{"formula": "cubic PbTe(110)/monoclinic Y2Si2O7(010)", "xc": "r²SCAN+rVV10 with HSE06 band edges", "valence band offset ΔE_v (positive if lower in Y2Si2O7) [eV]": 3.09}
{"formula": "cubic AlP(111)A/cubic GaP(111)B, lattice match 3", "xc": "r²SCAN+rVV10 with HSE06 band edges", "remark": "not checked against measurements", "valence band offset ΔE_v (positive if lower in GaP) [eV]": -0.65, "conduction band offset ΔE_c (positive if lower in GaP) [eV]": -0.60, "experiment": "the interface of AlP with GaP (zincblende): valence band offset = 0.55 eV (GaP's edge is the higher)"}
{"formula": "rhombohedral CaPtF6(01-12)/rhombohedral AlF3(10-11)", "xc": "r²SCAN+rVV10 with HSE06 band edges", "valence band offset ΔE_v (positive if lower in AlF3) [eV]": 2.82, "conduction band offset ΔE_c (positive if lower in AlF3) [eV]": -3.28}
{"formula": "I-42d CuGaSe2(110) on I-42d ZnGeP2(110)", "xc": "hybrid DFT (HSE06)", "remark": "not checked against measurements", "valence band offset ΔE_v (positive if lower in ZnGeP2) [eV]": 0.03, "conduction band offset ΔE_c (positive if lower in ZnGeP2) [eV]": -0.46}
{"formula": "rhombohedral AgScO2(0001)/cubic BN(110)", "xc": "r²SCAN+rVV10 with HSE06 band edges", "valence band offset ΔE_v (positive if lower in BN) [eV]": 2.52, "conduction band offset ΔE_c (positive if lower in BN) [eV]": 0.25}
{"formula": "trigonal Si3N4(10-10)/cubic SiC2N4(110)", "xc": "r²SCAN+rVV10 with HSE06 band edges", "valence band offset ΔE_v (positive if lower in SiC2N4) [eV]": -0.24, "conduction band offset ΔE_c (positive if lower in SiC2N4) [eV]": 0.34}
{"formula": "cubic GaAs(110)/cubic Ge(110), lattice match 2", "xc": "r²SCAN+rVV10", "remark": "this method missed its lab check", "valence band offset ΔE_v (positive if lower in Ge) [eV]": -0.57, "conduction band offset ΔE_c (positive if lower in Ge) [eV]": -0.02, "experiment": "the interface of GaAs with Ge: valence band offset = 0.54 eV (in size, (100) face, Ge grown on (1x1)As GaAs at 425 C, XPS); the interface of Ge with GaAs: conduction band offset = 0.268 eV (GaAs's edge is the higher, 300 K)"}
{"formula": "tetragonal MgGeAs2(110)/tetragonal CuInSe2(110)", "xc": "hybrid DFT (HSE06)", "remark": "not checked against measurements", "valence band offset ΔE_v (positive if lower in CuInSe2) [eV]": 0.00, "conduction band offset ΔE_c (positive if lower in CuInSe2) [eV]": 0.79}
{"formula": "tetragonal Bi2O2Se(103)/monoclinic LiTa3O8(11-1)", "xc": "r²SCAN+rVV10 with HSE06 band edges", "valence band offset ΔE_v (positive if lower in LiTa3O8) [eV]": 1.78}
{"formula": "tetragonal InGaP2(100) [zincblende (110)]/cubic CuBr(110)", "xc": "hybrid DFT (HSE06)", "remark": "not checked against measurements", "valence band offset ΔE_v (positive if lower in CuBr) [eV]": 0.11, "conduction band offset ΔE_c (positive if lower in CuBr) [eV]": -0.27}
{"formula": "cubic Ge(100)/orthorhombic RuAs2(101)", "xc": "r²SCAN+rVV10 with HSE06 band edges", "valence band offset ΔE_v (positive if lower in RuAs2) [eV]": 0.50, "conduction band offset ΔE_c (positive if lower in RuAs2) [eV]": 0.17}
{"formula": "tetragonal ZrSiO4(100)/hexagonal MnTe(10-10)", "xc": "r²SCAN+rVV10 with HSE06 band edges", "valence band offset ΔE_v (positive if lower in MnTe) [eV]": -4.31, "conduction band offset ΔE_c (positive if lower in MnTe) [eV]": 1.11}
{"formula": "orthorhombic GeAsSe(001)/tetragonal HgCdTe2(100) [zincblende (110)]", "xc": "r²SCAN+rVV10 with HSE06 band edges", "valence band offset ΔE_v (positive if lower in HgCdTe2) [eV]": -0.86, "conduction band offset ΔE_c (positive if lower in HgCdTe2) [eV]": 0.98}
{"formula": "P63mc InN(10-10) on Pm-3m SrTiO3(100)", "xc": "r²SCAN+rVV10 with HSE06 band edges", "remark": "this method missed its lab check", "valence band offset ΔE_v (positive if lower in SrTiO3) [eV]": 0.69, "conduction band offset ΔE_c (positive if lower in SrTiO3) [eV]": -1.96}
{"formula": "cubic Lu2O3(100)/orthorhombic Ag2BaSnSe4(001)", "xc": "r²SCAN+rVV10 with HSE06 band edges", "valence band offset ΔE_v (positive if lower in Ag2BaSnSe4) [eV]": -3.00, "conduction band offset ΔE_c (positive if lower in Ag2BaSnSe4) [eV]": 1.85}
{"formula": "tetragonal CuInS2(101)/tetragonal CuAlSe2(101)", "xc": "r²SCAN+rVV10 with HSE06 band edges", "remark": "not checked against measurements", "valence band offset ΔE_v (positive if lower in CuAlSe2) [eV]": 0.04, "conduction band offset ΔE_c (positive if lower in CuAlSe2) [eV]": -1.08}
{"formula": "cubic MgAl2O4(100)/tetragonal HfO2(001)", "xc": "r²SCAN+rVV10 with HSE06 band edges", "valence band offset ΔE_v (positive if lower in HfO2) [eV]": -1.01, "conduction band offset ΔE_c (positive if lower in HfO2) [eV]": -0.04}
{"formula": "monoclinic TiS3(10-1)/cubic ThNiSn(110)", "xc": "r²SCAN+rVV10 with HSE06 band edges", "valence band offset ΔE_v (positive if lower in ThNiSn) [eV]": -0.59, "conduction band offset ΔE_c (positive if lower in ThNiSn) [eV]": 0.27}
{"formula": "P41212 SiO2(100) on R-3m KNdTe2(10-14)", "xc": "r²SCAN+rVV10 with HSE06 band edges", "remark": "4f levels left out", "valence band offset ΔE_v (positive if lower in KNdTe2) [eV]": -3.43, "conduction band offset ΔE_c (positive if lower in KNdTe2) [eV]": 2.54}
{"formula": "cubic AlAs(110)/tetragonal CuInS2(110), lattice match 3", "xc": "r²SCAN+rVV10 with dielectric-dependent hybrid r²SCAN band edges", "remark": "this method missed its lab check", "valence band offset ΔE_v (positive if lower in CuInS2) [eV]": -0.13, "conduction band offset ΔE_c (positive if lower in CuInS2) [eV]": 0.95}
{"formula": "R-3m CuAlO2(01-12) on F-43m TaRuSb(110)", "xc": "r²SCAN+rVV10 with HSE06 band edges", "valence band offset ΔE_v (positive if lower in TaRuSb) [eV]": -1.65, "conduction band offset ΔE_c (positive if lower in TaRuSb) [eV]": 0.60}
{"formula": "tetragonal CuInTe2(001)/tetragonal InGaSb2(001) [zincblende (100)], lattice match 3", "xc": "r²SCAN+rVV10", "remark": "not checked against measurements", "valence band offset ΔE_v (positive if lower in InGaSb2) [eV]": 0.12, "conduction band offset ΔE_c (positive if lower in InGaSb2) [eV]": 0.55}
{"formula": "cubic MgO(100)/rhombohedral BaB2O4(11-20)", "xc": "r²SCAN+rVV10 with HSE06 band edges", "valence band offset ΔE_v (positive if lower in BaB2O4) [eV]": 1.07, "conduction band offset ΔE_c (positive if lower in BaB2O4) [eV]": 1.03}
{"formula": "cubic Si(110)/tetragonal ZnSiAs2(110)", "xc": "r²SCAN+rVV10 with dielectric-dependent hybrid r²SCAN band edges", "remark": "not checked against measurements", "valence band offset ΔE_v (positive if lower in ZnSiAs2) [eV]": 0.10, "conduction band offset ΔE_c (positive if lower in ZnSiAs2) [eV]": -0.56}